formula & space group & method & remark & result \\
\hline
Au2AlGaSSe3 & P1 & PBEsol & - & transverse speed of sound in a polycrystal 1.492 km/s; elastic Debye temperature 176.7 K; hole mass (harmonic mean over directions) 0.456 m_e \\
V$_3$Ag & Cmmm, orthorhombic & HSE06 & - & transverse speed of sound in a polycrystal 2.477 km/s; elastic Debye temperature 343.8 K \\
Zn$_3$HgSSe$_2$Te & Pmm2, orthorhombic & PET-OMAD-S (machine-learned potential) & - & transverse speed of sound in a polycrystal 1.942 km/s; elastic Debye temperature 223.5 K \\
TaAu$_4$ & C2/m, monoclinic & r²SCAN & - & transverse speed of sound in a polycrystal 1.153 km/s; elastic Debye temperature 150.9 K \\
Zr$_2$CoRh & P4/mmm, tetragonal & HSE06 & - & transverse speed of sound in a polycrystal 2.546 km/s; elastic Debye temperature 329.8 K \\
Ba$_2$ZnCd$_3$Al$_2$Si$_2$ & C2, monoclinic & PBEsol & - & transverse speed of sound in a polycrystal 2.654 km/s; elastic Debye temperature 307.6 K \\
MgZnCdSe$_3$ & P1, triclinic & PBEsol & - & transverse speed of sound in a polycrystal 1.968 km/s; elastic Debye temperature 223.9 K \\
Ba$_2$Sb$_2$S$_5$ & P2$_1$/c, monoclinic & PBEsol & - & transverse speed of sound in a polycrystal 1.892 km/s; elastic Debye temperature 207.8 K \\
Mn$_2$FeAl$_3$ & P4/mmm, tetragonal & r²SCAN & doubtful: it relaxed to a cell whose proportions differ from the given one's by over 8% & transverse speed of sound in a polycrystal 3.506 km/s; elastic Debye temperature 488.0 K \\
AlInNb$_2$O$_8$ & P2, monoclinic & SevenNet-l3i5+D3(BJ) (machine-learned potential) & - & transverse speed of sound in a polycrystal 3.313 km/s; elastic Debye temperature 493.9 K \\
Li$_2$RbPSe$_2$S$_2$ & Fmm2, orthorhombic & PBEsol & - & transverse speed of sound in a polycrystal 2.034 km/s; elastic Debye temperature 236.4 K \\
Mg$_2$InHf$_3$Ir$_6$ & Immm, orthorhombic & PET-OMat-S (machine-learned potential) & - & transverse speed of sound in a polycrystal 2.297 km/s; elastic Debye temperature 299.6 K \\